Simulation summary

Hf5TaC6 [C2/m], (010) surface, 9.7 Å film by HSEsol (remark: doubtful) -> average DOS within approximately ±0.2 eV of the Fermi level 0.217 states/eV per atom
Au5Ag2(110) surface [C2/c], 9.3 Å thin film by DFT-HSE06 -> average DOS within approximately ±0.2 eV of the Fermi level 0.238 states/eV per atom
Tl2CrF6(11-20) surface [P-3m1], 8.7 Å thin film by DFT-PBEsol -> average DOS within approximately ±0.2 eV of the Fermi level 0.759 states/eV per atom, spin polarization P close to the Fermi level 100 %, maximum atom-resolved spin moment 1.831 Bohr magnetons
Nb4VMn5 [P4/mmm], (110) surface, 8.5 Å film by DFT-r2SCAN (remark: doubtful) -> average DOS within approximately ±0.2 eV of the Fermi level 0.682 states/eV per atom, spin polarization P close to the Fermi level -5.73 %, maximum atom-resolved spin moment 3.162 Bohr magnetons
ZnAl [P4/nmm] by DFT-HSE06 (remark: doubtful) -> average DOS within approximately ±0.2 eV of the Fermi level 0.235 states/eV per atom, mean Fermi velocity ⟨v_F⟩ 13.22 10⁵ m/s
SrRuGe3 [P63/mmc], (10-10) surface, 10.6 Å film by rev-vdW-DF2 -> average DOS within approximately ±0.2 eV of the Fermi level 0.663 states/eV per atom
W3Si4 [I4/mmm] by DFT-PBEsol -> average DOS within approximately ±0.2 eV of the Fermi level 0.166 states/eV per atom, G_H 189.4 GPa, VRH-averaged elastic modulus E 452.0 GPa, C11 412.1 GPa, C12 163.8 GPa, C13 140.6 GPa
L12 YPd3(111) surface, 7.0 Å thin film by DFT-r2SCAN -> average DOS within approximately ±0.2 eV of the Fermi level 0.369 states/eV per atom
SrZn3 [Pmmn], (100) surface, 6.4 Å film by DFT-PBEsol -> average DOS within approximately ±0.2 eV of the Fermi level 0.593 states/eV per atom
SrNi2Ga2(100) surface [P4/nmm], 6.3 Å thin film by OFR2 -> average DOS within approximately ±0.2 eV of the Fermi level 0.514 states/eV per atom
TaPd(110) surface [P4/nmm], 7.0 Å thin film by DFT-r2SCAN -> average DOS within approximately ±0.2 eV of the Fermi level 0.696 states/eV per atom
Au3In3BiSb2(11-20) surface [P3m1], 9.3 Å thin film by MS-B86bl (remark: doubtful) -> average DOS within approximately ±0.2 eV of the Fermi level 0.378 states/eV per atom
NiAu [P4/nmm], (101) surface, 10.4 Å film by DFT-HSE06 (remark: doubtful: the cells may be in different spin or electronic states, so their differences needn't come from the stated change) -> average DOS within approximately ±0.2 eV of the Fermi level 0.247 states/eV per atom, spin polarization P close to the Fermi level -5.78 %, maximum atom-resolved spin moment 1.042 Bohr magnetons
Sc6RhAs2(10-10) surface [P-62m], 6.3 Å thin film by DFT-PBEsol -> average DOS within approximately ±0.2 eV of the Fermi level 1.139 states/eV per atom
ScTi4Ir5(110) surface [P4/mmm], 4.2 Å thin film by DFT-r2SCAN -> average DOS within approximately ±0.2 eV of the Fermi level 0.793 states/eV per atom
Rh2Pt [I4/mmm] by PBEsol+SOC -> average DOS within approximately ±0.2 eV of the Fermi level 1.554 states/eV per atom, mean Fermi velocity ⟨v_F⟩ 3.953 10⁵ m/s